First-principles data

formula	space group	case	theory	isotropic hyperfine parameter A_iso of ¹⁴N [MHz]	dipolar hyperfine coupling T of ¹⁴N (A∥ = A_iso + 2T) [MHz]	¹⁴N NQCC [MHz]	spin-up minus spin-down electron count in the atom's Voronoi cell [electrons]
wurtzite aluminum nitride	P63mc	complex formed by Be replacing Al and Be replacing Al (Be_{Al}–Be_{Al}), charge -1, spin 1/2, about Cs symmetry, nucleus: N with 1 Be at 1.73 Å and 3 Al at 1.88 to 1.90 Å, 3.29 Å from the atom with the most spin, mean of 2 alike	PBEsol on HSE06 geometries	1.69	1.33	-0.37	0.024